Calculated properties

Within hybrid DFT (HSE06), MgHgZn2Se4 (magnesium mercury zinc selenide) (space group Cm) is found to have a Se–neighbour distance averaged over the 4 closest atoms of 2.550 Å.